DFT results

| formula | system | functional | calculated smallest direct gap [eV] |
|---|---|---|---|
| bulk Janus 3R-MoSSe | sheet, 2 layers | r2SCAN+rVV10 | 1.245 |
| Ga₂Al₂P₃Cl₃ | (100) film, about 10 Å thick (on the ordered crystal's own axes), with As for the outermost P | DFT-LDA | 1.469 |